Simulation summary

Task: estimate the PBEsol+SOC result for Ba2CoOsO6 [I4/mmm] (remark: not the ground state).
Answer: computed band gap 0.00 eV

Task: estimate the MS-PBEl result for monoclinic MgSr$_2$Cl$_6$ [C2/m].
Answer: formation energy -2.24 eV/atom

Q: What does r2SCAN+rVV10 give for FeRh2Zn [P4/mmm]?
A: The magnetic moment is 1.15 μB/atom.

Q: What does PBEsol+SOC give for hexagonal AlRhU [P$\bar{6}$2m] (+2.25% [0001] uniaxial strain)?
A: The density of states within about 0.2 eV of the Fermi level is 1.680 states/eV per atom, the largest spin moment on one atom is 1.409 μB and the largest orbital moment on one atom, in size is 1.466 μB.
Experimentally, unstrained AlRhU (ZrNiAl type, P-62m) has an ordered moment of 0.94 μB (for U, polarized neutron diffraction).